Calculated properties

According to rev-vdW-DF2, the band of the O-H stretch of weakly hydrogen-bonded OH bonded to Si (the higher in wavenumber of 2 such; one mode per cell) at the reacting site after the step O-SiMe3* + MoO2Cl2 → O-MoO2Cl* + SiMe3Cl (earlier: SiMe3(NMe2) binds at O-H and loses NMe2 as HNMe2) on α-cristobalite SiO2(101) surface with 4.9 single silanol groups per nm² (1.6 nm² surface cell) (remark: not checked against measurements; the product may have lower forms) has an infrared intensity (per cell, field normal to the surface) of 1.0 km/mol.